Within RPBE//r2SCAN+rVV10, the reaction 1/2 O2(g) → O(surface) on Cl-passivated Ge(100)-(2×1), one Cl per dimer atom, with 12.5 O per nm² adsorbed (surface area of 1.28 nm² per cell) (remark: r2SCAN+rVV10 missed its lab check on metals; a rebuilt layer, which a real surface needn't reach) is found to have a cumulative average reaction energy up to this coverage, starting from zero of -2.06 eV and an interval-averaged reaction energy (coverage from 6.2/nm² to the current coverage) of -2.17 eV.
Within HSE06 hybrid DFT, AlN (wurtzite), Be content 4.17% and Ti content 4.17% of cation sites (fully relaxed Al44Be2Ti2N48 supercell, one special quasi-random structure) is found to have an ε⊥(0) relative to c at fixed strain of 8.22 and a static dielectric constant parallel to c at constant strain, ε∥^S of 9.96.
Within r2SCAN+rVV10, the band of the bend of OH bonded to Si (mixed with the Si-O stretch of OH bonded to Si; motion of the slab's own bonds; 3 modes per cell) at the reacting site before the step O-H* + Si(nPr)(OMe)3 → O-Si(nPr)(OMe)2* + MeOH on OH-terminated α-cristobalite SiO2(101) with 4.9 single Si-OH groups per nm² (in-plane cell area of 1.6 nm²) (remark: not checked against measurements) is found to have an IR intensity per cell with the field normal to the surface of 2.8 km/mol.
Within r2SCAN meta-GGA, an O atom (bonded to 3 In and 1 Ga; 2.83 Å from the defect) at interstitial H (charge -1; as a hydroxyl; nearest metals In at 2.6 Å, Zn at 2.6 Å, In at 2.7 Å, Ga at 2.8 Å and Ga at 3.0 Å) in amorphous In-Ga-Zn oxide (In:Ga:Zn = 3:2:1) (remark: not checked against measurements; a learned potential made the glass; it may ionize in a larger cell; metals trap two of the electrons, and in HSE06 such forms are almost never as stable as charge +1; without the cell's charged background, about 0.2 eV higher per unit of positive charge; with the core hole its sign may differ) is found to have an initial-state oxygen 1s core-electron binding energy minus its mean value in the film without defects of -0.04 eV and an initial-state chemical shift of the O 1s XPS binding energy from the same atom's defect-free value of -0.06 eV.
The band of the symmetric C-H stretch of CH3 bonded to Ga (2 modes per cell) at the reacting site before the step O-GaMe2* + H2O → O-GaMe(OH)* + CH4 (earlier: GaMe3 binds at O-H and loses Me as CH4) on amorphous InGaZnO4 surface carrying 6.9 × 10¹⁴ OH/cm² (in-plane cell area of 1.2 nm²) was studied in r2SCAN+rVV10 (remark: such values missed their lab check in r2SCAN+rVV10; one small patch, and a learned potential made the glass), where its lowest harmonic normal-mode frequency within the band equals 3007 1/cm and its harmonic wavenumber of the highest mode in the band equals 3015 1/cm.
Within ωB97M-V/SMD//B3LYP-D4 with no outer waters, the aqueous species Bi(HSO4)(H2O)7²⁺ (dodecahedral, singlet, ligand bound by 1 sulfuryl O, protonated at sulfuryl O; ligand, in any protonation state: sulfate) is found to have an E_HOMO of -10.764 eV, an E(LUMO) (may correspond to a diffuse state) of 0.371 eV, a continuum solvation energy of -1155.4 kJ/mol and an electric dipole moment with respect to the center of mass of 27.28 D.
Within a mean-field microkinetic model on optB88-vdW//rev-vdW-DF2 (worse than guessing on published processes), thermal ALD of HfSi on Si-terminated HfSi(210) (axes b < c < a) from HfCpCl3, then SiH4 (doses: 10 Pa for 2 s then 100 Pa for 10 s, with 5 s purges) (remark: this model missed its lab check; the model has no sink for the precursor's carbon, so any that stays limits growth; no growth of HfSi, with solid SiC favoured; that may be false, as this functional puts deposition too far uphill) is found to have a net Hf GPC at 400 °C of 0.00 atoms/nm² and a net Si GPC at 400 °C of 0.00 atoms/nm².
Within RPBE on r2SCAN geometries, vacancy-mediated migration of silver in Ni3Si (Pm-3m, #221) (substitutional on the Ni site, paired with a Ni vacancy, chemical potentials limited by the elemental phases or spontaneous vacancy formation, competing compounds neglected) (remark: the same calculation in r2SCAN missed its lab check; an upper bound; diffusion in real samples may be far faster) is found to have a Ni-rich activation energy for diffusion via equilibrium vacancies of 2.18 eV and a Si-rich activation energy for diffusion via equilibrium vacancies of 1.61 eV.
An O atom (bonded to 3 Ga and 1 Zn; 3.51 Å from the defect) at interstitial H (charge -1; as a hydroxyl; nearest metals Ga at 2.5 Å, Ga at 2.5 Å, Ga at 2.8 Å, In at 2.8 Å and In at 3.0 Å) in amorphous In-Ga-Zn-O (In:Ga:Zn = 1:2:1) was studied in r2SCAN meta-GGA (remark: not checked against measurements; a learned potential made the glass; it may ionize in a larger cell; metals trap two of the electrons, and in HSE06 such forms are almost never as stable as charge +1; includes a lasting rearrangement of the glass; without the cell's charged background, about 0.2 eV higher per unit of positive charge; with the core hole its sign may differ), where its initial-state oxygen 1s core-electron binding energy minus its mean value in the film without defects equals 0.14 eV and its initial-state chemical shift of the O 1s XPS binding energy from the same atom's defect-free value equals -0.04 eV.
the reaction Al(CH3CH(CH2)CH3)(iPr-amd)* → Al(iPr-amd)* + CH3CH(CH2)CH3* on Al/Cu-terminated η2-CuAl(001) (axes b < c < a) (iPr-amd: N,N'-diisopropylacetamidinate) was studied in rev-vdW-DF2 (remark: this method missed its lab check), where its reaction barrier measured from the adsorbed reactant equals 0.87 eV.
Within HSE06 hybrid DFT, Al on Zr's site next to W on Hf's site in HfZrO4 (Pc) (an ordered alloy, in its lowest form at each charge) (remark: the supercell may bias an open shell's anisotropy; not checked against measurements) is found to have a dE_f/dε for biaxial strain in the (001) plane, tension positive, q = 0 of 181 meV/% and a formation energy change per unit tensile strain under [100] uniaxial stress, defect charge 0 of 40 meV/%.
Within r2SCAN meta-GGA, a rhodium atom occupying a niobium lattice site (RhNb) in NbSi2 (P6222, #180) (remark: not checked against measurements) is found to have a Rh impurity formation energy, referenced to bulk Rh and bulk Nb of 1.09 eV.
the product complex of the gas-phase abstraction Cu(dmap)2 + OH → Cu(CH3N(CH3)CH2C(CH3)O)(dmap) + H2O (singlet; dmap: 1-dimethylamino-2-propoxide) was studied in ωB97M-V//ωB97X-D3(BJ) (remark: not checked against measurements), where its enthalpy minus the summed enthalpies of the isolated reactants, all at 298 K equals -280.7 kJ/mol.
the gas-phase protolysis WHCl4 + H2 → WH2Cl3 + HCl was studied in r2SCAN-D4//ωB97X-D3(BJ) (remark: the same calculation in ωB97M-V missed its lab check on transition metals' reaction enthalpies; a structure keeps a stray imaginary mode; strong spin-orbit coupling is left out), where its reaction enthalpy ΔHr (298 K) equals 78.1 kJ/mol.
The reaction Te(C2H5)2(g) → TeC2H5* + C2H5* (dissociative adsorption; TeC2H5 goes to the Sb atom and C2H5 to the Ga atom) at two bonded surface atoms (bare Ga and bare Sb) on clean GaSb(110) surface (A = 1.58 nm² per surface cell) was studied in r2SCAN+rVV10 (remark: this method missed its lab check on barriers), where its activation barrier relative to the adsorbed state equals 1.65 eV, its ΔETS with reactants at infinite separation as reference equals 0.28 eV and its backward reaction barrier equals 0.98 eV.
An ordered monolayer of the carboxylic acid C12H24O3 (R-COOH → RCOO* + ½ H2, R = 11-hydroxyundecyl) on (111) face of bare iridium (5.24 × 10¹⁴ molecules/cm², 1 per cell) was studied in rev-vdW-DF2 (remark: not checked against measurements), where its surface work function prior to functionalisation equals 5.79 eV.
An O atom (bonded to C; one of 3 alike) of intact adsorbed dicobalt hexacarbonyl tert-butylacetylene on bare m-HfO2(-111) surface (at a coverage of 0.76/nm²) was studied in r2SCAN on r2SCAN+rVV10 geometries (remark: at best metastable, as a reacted form is lower), where its O Bader charge (ground state) equals -1.21 e and its spread of the O 1s initial-state shifts across like atoms (highest minus lowest) equals 0.24 eV.
Within r2SCAN on rescaled RPBE geometries, sulfur diffusing interstitially in Co (P63/mmc, #194) (spin-polarized, FM order) (remark: not checked against measurements; this functional tends to overestimate metals' moments) is found to have an activation barrier for 3D migration neglecting zero-point vibrational energy of 0.90 eV and a 3D diffusion barrier with RPBE zero-point correction of 0.89 eV.
P trapped at a vacancy of N in Ta2N (P-31m) (the lowest of the inequivalent N sites) was studied in RPBE on rescaled r2SCAN geometries (remark: not checked against measurements; the lowest interstitial has a host atom off its site, which may take a high barrier to reach; in the undisturbed crystal it would dissolve less, bind to vacancies more strongly and perhaps move faster), where its log₁₀(N_vac/N_host) for a trapped P fraction of 0.5 at T = 100 °C equals -29.4, its log₁₀(N_vac/N_host) for a trapped P fraction of 0.5 at T = 400 °C equals -16.2 and its log₁₀(N_vac/N_host) for a trapped P fraction of 0.5 at T = 800 °C equals -10.1.
Within HSE06 on r2SCAN geometries, an O atom (bonded to 2 Ga and 2 Zn; 2.38 Å from the defect) at an O vacancy holding two H (charge +2; as one H on metal and a hydroxyl; the missing O was bonded to 2 Ga and 2 Zn; nearest metals Ga at 1.7 Å, Ga at 2.3 Å, Zn at 2.4 Å, Zn at 2.5 Å and Ga at 3.5 Å) in a-Ga-Zn-O (cation ratio Ga:Zn = 2:1) (remark: such values missed their lab check; a learned potential made the glass) is found to have a nuclear quadrupole coupling constant C_Q of ¹⁷O of -3.87 MHz.
Within B3LYP-D4/C-PCM, the aqueous oxidation of the Si-H bond of SiH(GeH3)2-H (a cluster model of SiGe) by ClO⁻ (3 further explicit waters, etchant at 1 mol/L, multistep oxidation) (remark: this method missed its lab check; only the oxidant's O transfer was searched, and its Cl transfer may be much faster) is found to have a free-energy increase ΔG at 25 °C between the two states identified by ωB97M-V as setting the barrier of 76.8 kJ/mol.
Within r2SCAN+rVV10, a neutral S atom on C's site in H-terminated 4H-SiC(11-20) (in-plane supercell area of 1.07 nm²) (remark: the dopant has lost some of that site's bonds) is found to have a Hirshfeld charge of the S atom (in the top atomic layer) of 0.05 e and a Hirshfeld charge of the S atom (in the top atomic layer, without that site's H) of -0.10 e.
Within PBEsol ΔSCF on r2SCAN+rVV10 geometries, a C atom (in C12H30MoN4; bonded to 3 H and N; one of 4 alike) of reacted Mo(NtBu)2(NMe2)2 (split into C10H24MoN3 (on W) and C2H6N (on W)) on clean (110) surface of tungsten (at a coverage of 0.67/nm²) (remark: not checked against measurements; other products may be lower) is found to have a core-level C 1s binding-energy shift (relative to C bonded to 3 H and N in gaseous Mo(NtBu)2(NMe2)2, after adding the adsorbate-free surface's work function) of -0.69 eV.
An O atom (bonded to 3 In at 2.02 to 2.11 Å) in amorphous In-Ga-Zn-O (In:Ga:Zn = 10:1:1) (sample 6, generated by quenching, no defect introduced) was studied in r2SCAN meta-GGA (remark: such values missed their lab check; a learned potential made the glass), where its nuclear quadrupole coupling constant C_Q of ¹⁷O equals 3.95 MHz and its electric-field-gradient (EFG) asymmetry η equals 0.35.